Computed values

Formula, Space group, System, Method, Result
Ru2RhCoAl4, R3m, "(11-20) surface, 4.2 Å film", WC, net magnetization 0.3 μ_B/atom
InSc3S, R-3m, "bismuth atom occupying an indium lattice site, 1/7 substitution", DFT-PBEsol, electronic DOS in a window of about ±0.4 eV centered on the Fermi energy 0.744 states/eV per atom
Mg4RhNi, P4/mmm, "neutral Mg-on-Rh antisite, 24-atom cell", hybrid DFT (HSE06), electronic DOS in a window of about ±0.4 eV centered on the Fermi energy 0.341 states/eV per atom
3R-TaSe2, -, "indium atom occupying a tantalum lattice site, with 14.3% indium", HSE06+D3(BJ), electronic DOS in a window of about ±0.4 eV centered on the Fermi energy 0.382 states/eV per atom
Ni2Pt3Co, Cmmm, -, PET-OMat-S (machine-learned potential), Hill shear modulus 89.52 GPa; VRH Young's modulus 232.9 GPa; Poisson's ratio (Voigt–Reuss–Hill average) 0.301; longitudinal wave velocity of the polycrystalline aggregate 4.464 km s⁻¹; isotropic aggregate VS 2.382 km s⁻¹; θD from the mean sound velocity 333.9 K
SnNaF2Br, P2_1/m, -, DFT-PBEsol, frequency of the lowest Γ-point optical mode (negative values denote imaginary frequencies) 47.64 1/cm
Sn2Ag8Mg, C2/m, -, PET-OMat-S (machine-learned potential), formation energy per atom -0.1 eV/atom
Sr5As3, P6_3/mcm, "silicon atom occupying an arsenic lattice site, 1/12 substitution", DFT (r2SCAN), cell parameter a 9.044 angstrom; lattice parameter c 7.267 angstrom; average of the 7 shortest interatomic distances from the doping site 3.246 angstrom; relative change in volume per atom 0.396 %
Al2Ga8N4As5P, Pm, -, DFT (r2SCAN), V/N 18 A^3/atom
Sn2Ge3STe4, Cm, -, PET-MAD-S 1.6 (machine-learned potential), Hill shear modulus 14.99 GPa; VRH Young's modulus 37.11 GPa; Poisson's ratio (Voigt–Reuss–Hill average) 0.237; longitudinal wave velocity of the polycrystalline aggregate 2.805 km s⁻¹; isotropic aggregate VS 1.646 km s⁻¹; θD from the mean sound velocity 174.9 K
cabriite (SnCuPd2), -, "neutral copper vacancy (next to 8 Pd and 4 Sn), 32 atoms per supercell", hybrid DFT (HSE06), electronic DOS in a window of about ±0.4 eV centered on the Fermi energy 0.358 states/eV per atom
Al11Cu5, P4mm, -, DFT (r2SCAN), cell parameter a 3.870 angstrom; lattice parameter c 15.35 angstrom